Calculated properties

Q: What does linear response in PBEsol give for PtSmGe [Pnma]?
A: The electron-phonon coupling λ is 0.559.

Task: estimate the r2SCAN meta-GGA result for PrU2O6 [P-3m1] (remark: 4f moments left out; the magnetic order is undecided).
Answer: net moment 0.33 μB/atom

Q: What does r2SCANh, of the electrons alone, at long wavelengths give for SrGa₂S₄ (strontium thiogallate) [Fddd]?
A: The birefringence is 0.205 and the refractive index is 2.159.

Q: What does r2SCAN, for the best-conducting or the mean polarisation give for ScPdBC [P4/nmm] (remark: above a zero of ε1 at 0.51 eV that is too damped to count)?
A: The energy of the lowest plasmon for the best-conducting or the mean polarisation is 11.84 eV.